Relaxed structures from a DFT study of Cd on Zr's site in HfZrO4 (P21)

They can include metastable forms and reference structures, such as a clean host or a free molecule. Learned potentials proposed many of the starting structures, and made any amorphous part.

A periodic cell (CdHf16O64Zr15), relaxed in DD-RSH-CAM:
96
Lattice="-0.0046 0 10.5321 10.0993 0 5.2652 -0.0023 10.1551 5.266" pbc="T T T"
Cd 1.169 2.598 2.553
O 2.954 3.375 3.448
O 0.173 6.37 3.837
O 0.11 1.207 3.905
O 5.265 1.264 3.905
O 0.048 3.888 4.18
O 2.8 0.751 4.381
O 7.914 0.717 4.557
O 2.823 5.925 4.564
Hf 3.872 2.549 5.09
Hf 1.147 0.028 5.427
Hf 1.175 5.078 5.438
Hf 6.254 0.012 5.483
O 7.201 3.228 5.991
O 2.199 3.306 5.992
O 2.277 8.593 6.091
O 9.956 1.238 6.427
O 4.913 6.312 6.445
O 4.852 1.249 6.488
O 4.866 3.799 6.705
O 2.245 9.774 6.91
O 2.196 0.765 7.13
O 7.243 0.736 7.196
O 7.261 5.796 7.18
O 2.208 5.896 7.167
Zr 1.188 2.564 7.73
Zr 6.275 7.543 7.738
Zr 6.206 2.53 7.763
Zr 1.145 7.626 7.81
Zr 3.84 -0.001 8.065
Zr 8.93 0 8.059
Zr 8.946 5.049 8.075
Zr 3.844 5.086 8.068
Zr 4.012 10.03 8.182
O 2.862 3.3 8.6
O 7.872 3.274 8.625
O 7.901 8.353 8.608
O 2.928 8.216 8.666
O 5.174 1.249 9.134
O 0.11 1.283 9.05
O 0.164 6.341 9.1
O 5.217 6.331 9.098
O 0.193 3.797 9.323
O 5.217 3.801 9.347
O 0.202 8.86 9.327
O 5.238 8.879 9.368
O 7.841 0.739 9.812
O 2.745 0.829 9.805
O 2.846 5.789 9.834
O 7.868 5.856 9.811
Hf 8.895 2.517 10.362
Hf 3.841 2.554 10.376
Hf 3.847 7.553 10.405
Hf 8.9 7.592 10.365
Hf 1.006 0.059 10.516
Hf 6.203 0 10.714
Hf 1.168 5.032 10.734
Hf 6.232 5.053 10.7
O 2.244 3.341 11.238
O 7.247 3.279 11.282
O 2.219 8.406 11.276
O 7.239 8.362 11.254
O 9.893 1.284 11.744
O 4.914 6.332 11.724
O 9.943 6.356 11.73
O 4.765 1.233 11.797
O 9.902 8.857 11.911
O 4.897 3.805 11.979
O 9.942 3.819 12.002
O 4.877 8.875 11.999
O 7.259 5.818 12.446
O 2.212 5.871 12.442
O 7.175 0.746 12.453
Zr 6.216 2.561 13.029
Zr 1.179 7.625 12.981
Zr 6.261 7.607 12.986
Zr 8.85 0.002 13.287
Zr 3.836 5.05 13.341
Zr 8.917 5.063 13.332
O 7.901 3.285 13.908
O 7.936 8.343 13.877
O 2.823 8.407 13.973
O 5.215 6.354 14.373
O 5.269 3.809 14.614
O 0.133 8.88 14.554
O 5.249 8.88 14.6
O 7.902 5.822 15.094
Hf 3.996 7.568 15.591
Hf 8.914 7.602 15.637
Hf 8.915 2.564 15.657
Hf 6.26 5.023 15.98
O 7.264 8.376 16.519
O 9.953 6.394 17.003
O 9.777 3.889 17.116
O 4.908 8.821 17.231
O 9.924 8.915 17.202

A periodic cell (CdHf16O64Zr15, charge -1, net moment 1 μB), relaxed in DD-RSH-CAM with forces of up to 0.12 eV/Å left:
96
Lattice="-0.0046 0 10.5321 10.0993 0 5.2652 -0.0023 10.1551 5.266" pbc="T T T"
O 2.213 0.498 1.88
Cd 1.194 2.482 2.544
O 2.981 3.329 3.345
O 5.226 1.273 3.834
O 0.166 6.367 3.821
O 0.099 1.217 3.955
O 0.044 3.891 4.195
O 2.846 0.75 4.546
O 7.882 0.76 4.537
O 2.841 5.828 4.545
Hf 3.87 2.541 5.063
Hf 1.149 0.025 5.428
Hf 1.168 5.072 5.439
O 2.16 8.268 5.938
O 2.204 3.287 5.987
O 7.232 3.273 5.973
O 9.863 1.208 6.434
O 4.87 1.264 6.449
O 4.875 6.341 6.456
O 4.87 3.807 6.693
O 2.181 0.742 7.179
O 7.226 0.73 7.177
O 2.175 5.798 7.198
O 7.237 5.803 7.19
Zr 1.181 2.54 7.746
Zr 6.253 2.533 7.698
Zr 1.19 7.626 7.719
Zr 6.238 7.592 7.754
Zr 8.932 0.023 8.061
Zr 8.937 5.037 8.066
Zr 3.851 5.079 8.061
Zr 3.855 10.127 8.075
O 7.905 3.257 8.607
O 2.874 8.311 8.612
O 7.898 8.375 8.618
O 2.869 3.271 8.665
O 0.173 1.291 9.124
O 5.218 1.268 9.082
O 5.195 6.336 9.097
O 0.153 6.352 9.104
O 0.218 3.814 9.34
O 5.268 3.81 9.309
O 0.177 8.873 9.326
O 5.219 8.871 9.357
O 7.848 0.743 9.812
O 2.846 0.765 9.802
O 2.823 5.841 9.801
O 7.867 5.865 9.805
Hf 4.011 2.486 10.308
Hf 8.909 2.519 10.382
Hf 3.846 7.6 10.367
Hf 8.915 7.612 10.356
Hf 6.237 5.082 10.701
Hf 1.092 5.173 10.691
Hf 6.23 10.149 10.698
O 2.265 3.351 11.114
O 2.189 8.375 11.247
O 7.248 3.311 11.268
O 7.247 8.362 11.253
O 4.897 1.254 11.724
O 4.881 6.348 11.714
O 9.91 6.338 11.723
O 9.91 1.294 11.78
O 4.871 3.797 11.93
O 9.943 3.809 12.017
O 4.875 8.881 11.974
O 9.914 8.859 11.961
O 7.242 0.75 12.446
O 2.176 5.817 12.42
O 7.235 5.821 12.451
Zr 6.241 2.542 13.019
Zr 1.163 7.64 12.998
Zr 6.228 7.621 13.002
Zr 3.85 5.069 13.343
Zr 8.906 5.072 13.323
Zr 3.847 10.146 13.313
Zr 8.911 0.026 13.351
O 7.93 3.283 13.89
O 2.853 8.362 13.873
O 7.893 8.37 13.889
O 5.213 6.359 14.368
O 5.279 3.819 14.597
O 0.159 8.898 14.592
O 5.208 8.89 14.61
O 7.895 5.839 15.085
Hf 3.864 7.593 15.625
Hf 8.902 7.639 15.614
Hf 8.95 2.547 15.663
Hf 6.233 5.071 15.973
Hf 1.175 10.138 15.988
Hf 6.233 10.118 15.978
O 7.241 8.357 16.526
O 9.911 6.429 16.996
O 9.849 3.902 17.12
O 4.875 8.86 17.241
O 9.919 8.928 17.221

A periodic cell (CdHf16O64Zr15, charge -2), relaxed in DD-RSH-CAM:
96
Lattice="-0.0046 0 10.5321 10.0993 0 5.2652 -0.0023 10.1551 5.266" pbc="T T T"
O 2.207 0.486 1.881
Cd 1.237 2.492 2.495
O 2.983 3.348 3.421
O 5.222 1.278 3.844
O 0.168 6.37 3.814
O 0.103 1.221 3.936
O 0.042 3.896 4.177
O 2.849 0.749 4.549
O 7.871 0.755 4.531
O 2.843 5.837 4.549
Hf 3.87 2.546 5.081
Hf 1.152 0.027 5.423
Hf 1.172 5.065 5.429
O 2.159 8.267 5.937
O 2.187 3.281 5.981
O 7.227 3.26 5.983
O 9.848 1.184 6.422
O 4.88 6.342 6.446
O 4.868 1.261 6.465
O 4.88 3.811 6.697
O 2.175 0.741 7.175
O 7.223 0.728 7.185
O 2.182 5.797 7.188
O 7.246 5.815 7.182
Zr 6.228 2.523 7.731
Zr 1.191 7.608 7.725
Zr 6.24 7.601 7.735
Zr 1.184 2.542 7.751
Zr 3.85 0.007 8.06
Zr 8.934 0.015 8.062
Zr 8.941 5.045 8.052
Zr 3.856 5.074 8.062
Zr 3.856 10.135 8.073
O 2.888 3.269 8.581
O 7.88 3.272 8.616
O 2.876 8.312 8.608
O 7.898 8.369 8.612
O 0.157 1.28 9.111
O 5.204 1.264 9.096
O 0.149 6.347 9.086
O 5.21 6.344 9.081
O 0.204 3.808 9.323
O 5.221 3.815 9.349
O 0.18 8.87 9.332
O 5.219 8.877 9.354
O 2.822 0.776 9.803
O 7.844 0.754 9.803
O 2.837 5.844 9.795
O 7.872 5.863 9.804
Hf 3.866 2.544 10.366
Hf 8.914 2.524 10.369
Hf 3.853 7.599 10.364
Hf 8.914 7.603 10.356
Hf 1.177 5.059 10.723
Hf 6.239 5.071 10.701
Hf 6.224 10.152 10.705
O 2.294 3.405 11.19
O 2.198 8.389 11.237
O 7.25 8.371 11.246
O 7.266 3.309 11.27
O 4.865 1.278 11.73
O 9.918 6.329 11.71
O 4.9 6.356 11.694
O 9.903 1.287 11.765
O 4.926 3.818 11.98
O 9.946 3.806 12.004
O 9.917 8.846 11.968
O 4.878 8.885 11.978
O 7.228 0.743 12.439
O 7.251 5.83 12.448
O 2.204 5.874 12.438
Zr 6.243 2.544 13.023
Zr 1.172 7.64 12.985
Zr 6.233 7.614 12.998
Zr 8.903 0.02 13.344
Zr 3.841 5.048 13.334
Zr 8.923 5.066 13.326
O 7.928 3.28 13.895
O 2.848 8.38 13.881
O 7.899 8.359 13.885
O 5.205 6.351 14.352
O 5.293 3.813 14.614
O 0.147 8.896 14.597
O 5.208 8.89 14.609
O 7.893 5.832 15.082
Hf 3.858 7.594 15.617
Hf 8.917 7.613 15.619
Hf 8.945 2.544 15.661
Hf 6.241 5.061 15.973
Hf 1.165 10.133 15.984
Hf 6.209 10.148 15.969
O 7.245 8.365 16.513
O 9.939 6.395 16.989
O 9.82 3.877 17.123
O 4.875 8.872 17.232
O 9.918 8.916 17.218

A periodic cell (CdHf16O64Zr15, charge -1, net moment 1 μB), relaxed in DD-RSH-CAM with forces of up to 0.14 eV/Å left:
96
Lattice="-0.0046 0 10.5321 10.0993 0 5.2652 -0.0023 10.1551 5.266" pbc="T T T"
O 2.216 0.51 1.879
Cd 1.187 2.481 2.537
O 2.97 3.328 3.349
O 5.222 1.275 3.835
O 0.165 6.368 3.819
O 0.094 1.214 3.958
O 0.041 3.893 4.197
O 7.881 0.763 4.538
O 2.844 5.828 4.544
O 2.846 0.748 4.551
Hf 3.865 2.539 5.063
Hf 1.151 0.022 5.431
Hf 1.168 5.071 5.438
O 2.162 8.273 5.941
O 2.204 3.288 5.999
O 7.238 3.278 5.973
O 9.86 1.201 6.43
O 4.871 1.265 6.45
O 4.87 6.335 6.461
O 4.867 3.806 6.696
O 2.181 0.746 7.179
O 7.229 0.732 7.175
O 2.178 5.799 7.196
O 7.24 5.806 7.19
Zr 6.252 2.533 7.693
Zr 1.194 7.622 7.719
Zr 1.176 2.542 7.752
Zr 6.238 7.592 7.754
Zr 8.935 0.02 8.06
Zr 8.938 5.04 8.065
Zr 3.849 5.077 8.071
Zr 3.855 10.129 8.074
O 7.903 3.258 8.609
O 2.874 8.317 8.614
O 7.899 8.374 8.62
O 2.855 3.271 8.697
O 0.172 1.288 9.121
O 5.226 1.264 9.08
O 5.195 6.335 9.095
O 0.145 6.359 9.101
O 0.201 3.824 9.338
O 5.267 3.806 9.31
O 0.18 8.873 9.327
O 5.219 8.872 9.357
O 7.849 0.744 9.809
O 2.863 0.754 9.805
O 2.818 5.85 9.801
O 7.867 5.863 9.808
Hf 4.021 2.484 10.313
Hf 8.906 2.521 10.382
Hf 3.85 7.598 10.369
Hf 8.916 7.61 10.358
Hf 6.234 5.081 10.703
Hf 1.093 5.174 10.68
Hf 6.229 10.148 10.698
O 2.266 3.358 11.06
O 2.19 8.374 11.247
O 7.243 3.308 11.267
O 7.248 8.364 11.252
O 4.899 1.25 11.721
O 4.883 6.348 11.715
O 9.912 6.335 11.722
O 9.914 1.296 11.779
O 4.87 3.79 11.935
O 9.943 3.809 12.014
O 4.878 8.882 11.972
O 9.92 8.858 11.962
O 7.242 0.745 12.445
O 2.172 5.812 12.416
O 7.234 5.819 12.451
Zr 6.242 2.538 13.021
Zr 1.166 7.64 12.998
Zr 6.228 7.62 13
Zr 3.847 5.068 13.339
Zr 8.906 5.067 13.325
Zr 3.843 10.144 13.314
Zr 8.911 0.022 13.353
O 7.923 3.279 13.891
O 2.856 8.355 13.874
O 7.893 8.367 13.888
O 5.211 6.356 14.369
O 5.275 3.822 14.6
O 0.16 8.897 14.596
O 5.21 8.89 14.608
O 7.894 5.841 15.083
Hf 3.863 7.596 15.627
Hf 8.9 7.642 15.613
Hf 8.952 2.547 15.662
Hf 6.235 5.072 15.975
Hf 1.181 10.143 15.985
Hf 6.237 10.111 15.98
O 7.242 8.355 16.529
O 9.911 6.427 16.991
O 9.865 3.9 17.127
O 4.877 8.858 17.24
O 9.918 8.924 17.222
